First-principles data

r2SCAN predicts that an O atom (bonded to 3 Ga; 3.76 Å from the defect) at interstitial H (charge +1; as a hydroxyl; nearest metals Ga at 2.5 Å, In at 2.6 Å, In at 2.7 Å, In at 2.9 Å and Ga at 2.9 Å) in amorphous InGaZnO4 (remark: such values missed their lab check; a learned potential made the glass; includes a lasting rearrangement of the glass) has a ¹⁷O QCC (C_Q) of 4.90 MHz and a η_Q of 0.36.